Calculated properties

compound & case & method & remark & result \\
\hline
clean Si(001)-2×1, strained by −3.0% in its plane & neutral In atom on Si's site, 2.22 nm² cell & r²SCAN+rVV10 & this method missed its lab check; may include the trapping of the dopant's carrier & E_seg, 9th → 1st (outermost) layer (negative if favorable) -1.43 eV; segregation energy from the ninth to the second atomic layer, negative if favourable -0.89 eV; segregation energy from the ninth to the third atomic layer (between the dimer rows), negative if favourable -0.56 eV; segregation energy from layer 9 to layer 3 (beneath a dimer row), negative if favorable -0.93 eV; segregation energy from the ninth to the fourth atomic layer (between the dimer rows), negative if favourable -0.38 eV; sixth-layer segregation energy, referenced to the ninth layer, negative if favourable -0.08 eV \\
clean silicon (001) 2×1 surface under an equibiaxial in-plane strain of −3.0% & neutral Pb atom on Si's site, 2.22 nm² slab cell & RPBE//r²SCAN+rVV10 & r2SCAN+rVV10 missed its lab check & E_seg, 9th → 1st (outermost) layer (negative if favorable) -2.12 eV; segregation energy from the ninth to the second atomic layer, negative if favourable -0.78 eV; segregation energy from the ninth to the third atomic layer (between the dimer rows), negative if favourable -0.44 eV; segregation energy from layer 9 to layer 3 (beneath a dimer row), negative if favorable -0.38 eV; segregation energy from the ninth to the fourth atomic layer (between the dimer rows), negative if favourable -0.33 eV; fourth-layer segregation energy under a dimer row, referenced to the ninth layer, negative if favourable -0.02 eV \\